| Compound | Case | Functional | Remark | Et − EV (0/-1, ML WSe2) [eV] |
|---|---|---|---|---|
| an O dangling bond (backed by two Hf) near the interface of amorphous HfO2 on monolayer WSe2 | 1.6 Å into the amorphous HfO2 from interface 1 | TASK | one site in one model; one charge is only metastable; the same calculation in HSE06 missed its lab check | -1.14 |